r2SCAN+rVV10 run on clean Ir(111), band of the bend of CH bonded to two C and Co (mixed with the C-C stretch of CH bonded to two C and Co; the 4th highest in wavenumber of 6 such; 2 modes per cell) at the reacting site after the step CoCp(CO)2 → Co(C5H5)(CO)* + CO*, 1.0 nm² per periodic cell (remark: not checked against measurements; the product may have lower forms) finished: IR intensity per cell with the field normal to the surface = 0.4 km/mol
ωB97M-V/SMD//B3LYP-D4 run on the aqueous cleavage of the Si-N bond of SiF3-NHSiH3 (a cluster model of silicon nitride) by H3PO4, 1 further explicit water, etchant at 1 mol/L, associative path (remark: this method missed its lab check) finished: electronic energy of the reactant complex relative to the isolated reactants = -29.3 kJ/mol, electronic energy of the Si–O bond-forming first transition state with respect to the separated reactants = -30.8 kJ/mol, ΔE_elec of the first intermediate (adduct) vs. separated reactants = -51.8 kJ/mol, TS2 electronic energy (H transfer, vs. free reactants) = -37.9 kJ/mol, electronic energy of the second reaction intermediate (adduct) measured from the reactants at infinite separation = -77.8 kJ/mol, electronic energy at the third saddle point (forming Si···O bond) with the separated reactants taken as zero = -70.1 kJ/mol
transition-state theory on rev-vdW-DF2//r2SCAN+rVV10 run on α-cristobalite SiO2(101) with 4.9 single silanols per nm², reaction B-O-H* + ZnEt2 → B-O-ZnEt* + C2H6 (next cycle's ligand exchange; following O-H* + BCl3 → O-BCl2* + HCl and then O-BCl2* + H2O → O-BCl(OH)* + HCl and then O-BCl(OH)* + H2O → O-B(OH)2* + HCl; the grafted B is bonded to one O of the surface), 1.63 nm² cell (remark: r2SCAN+rVV10 missed its lab check on barriers) finished: log10 of the barrier-crossing rate in s⁻¹ per vacant site from the gas phase at 100 °C and 1 Torr = 0.4, log10 of the barrier-crossing rate in s⁻¹ per vacant site from the gas phase at 200 °C and 1 Torr = 0.3, log10 of the barrier-crossing rate in s⁻¹ per vacant site from the gas phase at 300 °C and 1 Torr = 0.3, log10 of the barrier-crossing rate in s⁻¹ per vacant site from the gas phase at 400 °C and 1 Torr = 0.3, log10 k for the surface reaction of the adsorbed reactant (k in s⁻¹, 100 °C) = 5.8, log10 k for the surface reaction of the adsorbed reactant (k in s⁻¹, 200 °C) = 7.1
harmonic transition-state theory on r2SCAN+rVV10//rev-vdW-DF2 run on cleavage of SiHCl3* into SiHCl2* and Cl* on CsCl-structured RuSi(110) with Ru/Si termination and 7.2 preadsorbed Cl per nm², slab cell with a surface area of 0.97 nm² (remark: the same calculation in rev-vdW-DF2 missed its lab check on clean surfaces' barriers; the surface itself rearranges; the layer rearranges into a higher form than its reference, and a lower one may exist; DFT didn't follow the whole path) finished: log10(k_f/s⁻¹) at 200 °C = -6.6, log10(k_f/s⁻¹) at 300 °C = -3.5, log10(k_f/s⁻¹) at 400 °C = -1.3, log10 of the probability of reaction per impinging gas molecule at 300 °C, provided the layer does not block it = -16.2
rev-vdW-DF2 run on bilayer of PtSSe (Se-Pt-S from the bottom) on H-MoTe2 in AbA AcB stacking, stacking listed bottom to top, anions in uppercase, layers strained to a common in-plane lattice constant (remark: not checked against measurements) finished: potential step ΔV (upper minus lower vacuum) = -803.2 mV
PBEsol at r2SCAN's lattice run on rhombohedral LaAlO3, Hf_Al–N_O, charge 0, C1 symmetry, local vibrational mode: the only one found about its light atoms, an asymmetric Al-N-Hf stretch (remark: its lab check passed, but had no case like this; the structure changed as it relaxed) finished: harmonic vibrational wavenumber = 942 cm^-1
harmonic transition-state theory on rev-vdW-DF2 run on the reaction SiHOC(CH3)(CHC(CH3)(O))* → acac* + SiH* on Pt(111), acac: acetylacetonate (remark: this method missed its lab check on barriers) finished: log10(k_f/s⁻¹) at 200 °C = 3.7, log10(k_f/s⁻¹) at 300 °C = 5.5, log10(k_f/s⁻¹) at 400 °C = 6.7, log10 of the reverse reaction rate per site in s⁻¹ at unit coverages and 300 °C = 11.2
r²SCAN run on Re-doped β-Ga2O3 (C2/m, 4.17% of Ga sites substituted, 1.6×10²¹ cm⁻³), periodic dopant array (neutral), site among 6 O, lattice not relaxed for doping (undoped r2SCAN), Cs point group at the site (remark: not checked against measurements) finished: mean nearest-neighbour distance of rhenium = 2.067 Å, minimum nearest-neighbor bond length d_min of Re = 2.019 Å, longest Re nearest-neighbor bond length = 2.117 Å, Re off-center displacement = 0.04 Å, total magnetic moment per dopant = 2.19 μ_B, mean nearest-neighbour distance at the substitution site in the pristine host = 1.998 Å
rev-vdW-DF2 run on splitting of Al(C2H5)3F* into Al(C2H5)2F* + C2H5* on the mixed aluminum/ruthenium-terminated RuAl(110) surface finished: transition-state Al–C bond length for the bond being broken = 2.76 Å, rigid-slab imaginary frequency at the first-order saddle point, given as a positive number = 70 cm^-1, total net Bader charge of the adsorbed species in the TS geometry = -0.06 e, ZPE difference between transition state and initial state = -0.02 eV
r2SCAN + a Boltzmann size-effect model run on Ag2 Ca1 (Imma, orthorhombic), single-crystalline, (110) top surface, in-plane current with I ⟂ [1-11], specularity parameter p = 0 at all surfaces (remark: not checked against measurements; its bulk resistivity comes from a calculation that missed its lab check) finished: 295 K resistivity of a square nanowire, 5 nm × 5 nm cross-section = 42.3 μΩ-cm, 295 K resistivity of a square nanowire, 10 nm × 10 nm cross-section = 25.3 μΩ-cm, 295 K resistivity of a square nanowire, 20 nm × 20 nm cross-section = 16.6 μΩ-cm
rev-vdW-DF2 run on adlayer of Cp on Al/Cu-terminated η2-CuAl(001) (axes b < c < a), slab cell with a surface area of 1.48 nm² (remark: not checked against measurements) finished: mean energy of formation per adsorbate from CH4(g) and H2(g) at 0.7 per nm² = 4.79 eV, mean energy of formation per adsorbate from CH4(g) and H2(g) at 1.4 per nm² = 4.86 eV, mean energy of formation per adsorbate from CH4(g) and H2(g) at 2.0 per nm² = 4.88 eV, mean energy of formation per adsorbate from CH4(g) and H2(g) at 2.7 per nm² = 4.91 eV, mean energy of formation per adsorbate from CH4(g) and H2(g) at 3.4 per nm² = 5.17 eV, mean energy of formation per adsorbate from CH4(g) and H2(g) at 4.1 per nm² = 5.31 eV
PBEsol run on NH2/H-terminated GaN(10-10) (one NH2 on each surface Ga, one H on each surface N), band of the antisymmetric N-H stretch of weakly hydrogen-bonded NH2 bonded to Ga (2 modes per cell) at the reacting site before the step N-H* + SiMe3(NMe2) → N-SiMe3* + HNMe2, 1.0 nm² per periodic cell (remark: not checked against measurements; rough, from few k-points) finished: per-cell infrared absorption intensity summed over x and y in the surface plane = 52 km/mol
r²SCAN run on C-type Y2O3, H_i–O_i, charge +1, C1 symmetry, atom: the defect's H, with 1 O and 3 Y as neighbours (remark: the structure may be metastable in r2SCAN) finished: on-site IFC along the stiffest principal axis (rest of the lattice fixed) = 38.4 eV/Å², self-force constant along the middle principal axis with the rest of the lattice frozen = 3.31 eV/Å², on-site force constant along the softest direction (all other atoms fixed) = 2.46 eV/Å², decrease in harmonic zero-point energy on replacing hydrogen with deuterium = 88 meV
r2SCAN molecular dynamics run on rearranged amorphous Si3N4 with NH2 and NH groups, one impact of a neutral 25 eV Ne atom, 0° off-normal, 0 K slab, initial line of flight 1.12 Å from N (z = 4.2 Å) and 0.41 Å from Si (z = 5.2 Å), depth z positive into the slab from the outermost host atom (remark: one trajectory, not a mean; a learned potential made the glass) finished: potential energy change at 26.4 fs = 4.60 eV, potential energy change at 31.5 fs = 7.89 eV, potential energy change at 36.5 fs = 9.99 eV, potential energy change at 46.9 fs = 12.19 eV, potential energy change at 73.9 fs = 12.51 eV, potential energy change at 115.9 fs = 8.83 eV
G0W0@ωB97X-D3(BJ)//ωB97X-D3(BJ) run on gaseous AlCl2(NC4H8), name: dichloro(pyrrolidino)aluminium finished: ionisation energy of occupied level 1, counted from the highest, degenerate levels grouped = 9.1 eV
LAK on r2SCAN geometries run on Mo-substituted ZnO (P63mc, Zn-site dopant fraction 1.39%, dopant density 5.9×10²⁰ cm⁻³), neutral dopants in a periodic supercell, lattice constants fixed at the undoped r2SCAN values, 3m site symmetry, without SOC (remark: not checked against measurements) finished: root-mean-square matrix element for electron scattering by dopants, multiplied by the cell volume, at wavevector transfer 0.40 Å⁻¹ and 0.54 eV from the band edge = 44 eV Å³
r2SCAN with HSE06 band edges + a polaron self-interaction correction run on bixbyite scandium oxide, Sc-site Na, 8a site, 6-fold coordinated by O, average neighbour distance 2.12 Å, at the chemical potentials giving the lowest formation energy, μ_Na = -2.26 eV and μ_Sc = -8.01 eV referenced to the elements (remark: not checked against measurements) finished: defect formation energy at the valence band maximum (q = -1) = 4.73 eV
r2SCAN+rVV10 run on clean Mo(110), band of the antisymmetric stretch of H bonded to B and Mo (mixed with the symmetric stretch of H bonded to B and Mo; one mode per cell) at the reacting site after the step BH3 → BH2* + H*, 1.1 nm² per periodic cell (remark: the product may have lower forms) finished: contribution of the assigned motion to the band = 71 %
r2SCAN on r2SCAN+rVV10 geometries run on O(2×2)/Ru(0001) surface with hcp-site O at 1/4 ML coverage, I atom (bonded to Si) of intact adsorbed SiI4, at a coverage of 0.99/nm² (remark: at best metastable, as a reacted form is lower) finished: atoms-in-molecules (AIM) charge on I in the ground state = -0.39 e
PBE0-D3(BJ)//ωB97X-D3(BJ) run on gas-phase protolysis Pt(MeCp)(CH3)Cl2 + HCl → Pt(MeCp)Cl3 + CH4 (remark: the same calculation in ωB97M-V missed its lab check on transition metals' reaction enthalpies) finished: 298 K reaction enthalpy = -21.1 kJ/mol
ωB97M-V//ωB97X-D3(BJ) run on the gas-phase protolysis WO2Cl2 + (CH3)2NNH2 → WO2(CH3N(CH3)NH)Cl + HCl (remark: this method missed its lab check on transition metals' reaction enthalpies) finished: 298 K reaction enthalpy = -7.5 kJ/mol, free enthalpy of reaction Δ_rG at 100 °C and 1 bar = 4.1 kJ/mol, free enthalpy of reaction Δ_rG at 200 °C and 1 bar = 7.2 kJ/mol, free enthalpy of reaction Δ_rG at 300 °C and 1 bar = 10.2 kJ/mol, free enthalpy of reaction Δ_rG at 400 °C and 1 bar = 13.1 kJ/mol
r²SCAN run on amorphous phase of InGaZnO4 (3 K/ps quench), O atom (bonded to 3 In and 1 Ga; 3.21 Å from the defect) at an O vacancy (charge +2; the missing O was bonded to 2 In and 1 Ga; nearest metals In at 2.0 Å, Ga at 2.1 Å, Ga at 2.5 Å, In at 2.7 Å and Ga at 3.3 Å) (remark: such values missed their lab check; a learned potential made the glass; the sign means little, as η is near 1) finished: ¹⁷O quadrupolar coupling constant C_Q = -1.64 MHz, quadrupole asymmetry parameter η = 0.92
ωB97X-D3(BJ) run on gaseous Rh(CH2CHCHCH2)Br finished: μ = 5.61 D
HSE06 on r2SCAN geometries run on amorphous In-Ga-Zn oxide (In:Ga:Zn = 3:2:1), O atom (bonded to 2 In and 1 Ga; 3.41 Å from the defect) at an O vacancy (charge +2; the missing O was bonded to 1 In, 1 Ga and 1 Zn; nearest metals In at 2.2 Å, Ga at 2.5 Å, Zn at 2.7 Å, Zn at 2.7 Å and In at 3.5 Å) (remark: such values missed their lab check; a learned potential made the glass) finished: ¹⁷O quadrupolar coupling constant C_Q = 6.05 MHz
LAK with a full core hole on r2SCAN geometries run on amorphous oxide of Ga and Zn in the atomic ratio 2:1, O atom (neighbours Ga at 1.85 Å (which has 4 O), Ga at 1.87 Å (3 O), Zn at 2.17 Å (6 O); 2.92 Å from the defect) at an O vacancy (charge 0; the missing O was bonded to 2 Ga and 1 Zn; nearest metals Ga at 1.5 Å, Ga at 1.7 Å, Zn at 2.2 Å, Ga at 3.2 Å and Ga at 3.3 Å), spectral broadening 1 eV, measured ZnO peak used as the energy calibration standard (remark: such values missed their lab check; a learned potential made the glass) finished: O K-edge absorption onset at a cross section of 0.25 Mb = 531.53 eV, O K-edge absorption centroid position in the 528–548 eV window = 538.80 eV, 1st peak energy in O K-XANES (of 2 peaks) = 536.1 eV, absorption peak position E_peak at the O K edge (peak 2 of 2) = 542.0 eV
rev-vdW-DF2 run on bare NiAl(110), ordered monolayer of the carboxylic acid C19H38O2 (R-COOH → RCOO* + ½ H2, R = octadecyl), 3.46 molecules per nm², 2 per cell (remark: this kind of calculation missed its lab check; such changes were mostly too negative) finished: change in work function after coating (Δφ) = -1.58 eV
r2SCAN+rVV10 run on fluorinated (111)-oriented bixbyite In2O3 surface with 3.4 μ-F per nm², C atom (in C5HF6O2; bonded to H and 2 C) of reacted hexafluoroacetylacetone (enol) (split into C5HF6O2 (on In) and H (on O)), at a coverage of 0.56/nm² (remark: other products may be lower) finished: bond distance R(C–H) = 1.08 Å, shortest C–C bond length = 1.39 Å, d_max(C–C) = 1.40 Å, height h above the top non-H atom of the adsorbate-free slab = 1.9 Å
LC-ωPBE-D3(BJ)/SMD//B3LYP-D4 run on hydrolytic scission of the Si–O linkage of SiF3-OSi(NH2)3, a molecular model of silicon oxynitride, facilitated by H3PO4 in aqueous medium, 3 extra explicit H2O, [etchant] = 1 M, associative alternative to the lowest pathway found (remark: this method missed its lab check; rough, as a constrained structure stands in for a saddle) finished: Gibbs energy of activation at 25 °C taken as the largest increase from the reactants or any preceding minimum = 43.5 kJ/mol
ωB97X-D3(BJ) run on gas-phase adduct of NbF5 with CH3CH2OH preceding protonolysis to Nb(CH3CH2O)F4 and HF, total electron spin 0 finished: S − ΣS(free reactants) at 298 K, 1 bar = -153.4 J/(mol K), net Hirshfeld charge on the first reactant moiety = -0.24 e
HSE06 run on Si3N4 layer on the (001) surface of silicon, Si atom (bonded to 3 N at 1.71 to 1.80 Å and 1 Si at 2.26 Å; 2.3 Å from the defect's centre; 3.6 Å into the amorphous Si3N4 from the interface) at an N vacancy (charge -1; 3.2 Å into the amorphous Si3N4 from the interface) in a stack (remark: one small model of the interface) finished: IAO atomic charge of silicon in the electronic ground state = 1.11 e
PBEsol on rescaled r2SCAN geometries run on Pd (Fm-3m), Br trapped at a vacancy, vacancies in equilibrium, under 1 bar of Br2, if no compound forms (remark: not checked against measurements; run without spin, though r2SCAN would give the crystal moments) finished: log10 of the equilibrium concentration of dissolved Br in atoms per host atom at 100 °C = -17.8, log10 of the equilibrium concentration of dissolved Br in atoms per host atom at 400 °C = -11.3, log10 of the equilibrium concentration of dissolved Br in atoms per host atom at 800 °C = -8.2
DD-PBE0 on HSE06 geometries run on wurtzite AlN (P63mc), Ca on Al's site next to Zn on Al's site, charge 0, spin 1, about C1 symmetry, nucleus: Al with 4 N at 1.86 to 1.89 Å, 3.99 Å from the atom with the most spin finished: ²⁷Al quadrupolar coupling constant = -3.71 MHz, net unpaired spin inside the atomic Voronoi polyhedron = -0.002 electrons